Calculated properties

We ran HSE06 on r2SCAN geometries on an O atom (neighbours Zn at 1.95 Å (which has 4 O), In at 2.10 Å (5 O), In at 2.20 Å (6 O); H at 2.30 Å; 2.3 Å from the defect) at interstitial H (charge 0; as H on metal; nearest metals Zn at 1.8 Å, Zn at 2.0 Å, In at 2.3 Å, Ga at 2.7 Å and Ga at 3.1 Å) in a-InGaZnO4 (cooling rate 270 K/ps) (remark: a learned potential made the glass; this form is never the stable one in HSE06) and found that its contact hyperfine parameter for O-17 is -33.0 MHz, its principal ¹⁷O HFCC (smallest in magnitude) is 4.0 MHz, its ¹⁷O hyperfine tensor eigenvalue of second-largest magnitude is 4.0 MHz and its ¹⁷O hyperfine tensor eigenvalue of greatest magnitude is -109 MHz.